Calculated properties

When KBiTa4O4F16 in No. 34 is calculated with r²SCANh, of the electrons alone, at long wavelengths, the real part of the refractive index is 1.584 and the refractive index anisotropy (Δn) is 0.243. We ran r²SCANh, of the electrons alone, at long wavelengths on La8(N3)N4F11 in C2/m and found that its real part of the refractive index is 1.866 and its refractive index anisotropy (Δn) is 0.240. We ran HSEsol, of the electrons alone, at long wavelengths on LiAlTiO4 in No. 74 and found that its real part of the refractive index is 1.918 and its refractive index anisotropy (Δn) is 0.278. When Cs2MnZrTa2O6F6 in No. 12 is calculated with PBEsol+U, of the electrons alone, at long wavelengths, the real part of the refractive index is 1.838 and the refractive index anisotropy (Δn) is 0.315.